- initially clean Pt(111) after adsorption of 22.5 H atoms per nm², 0.80 nm^2 surface supercell: r2SCAN+rVV10 (remark: a rebuilt layer, which a real surface needn't reach; from a provisional projection; r2SCAN+rVV10's magnetism here may be an artefact) pre-modification mean ICOHP of intact back bonds to Pt for lifted surface Pt coordinated by 6 added H -1.17 eV, average back-bond ICOHP after modification (intact bonds to Pt only, lifted surface Pt coordinated to 6 added H) -0.67 eV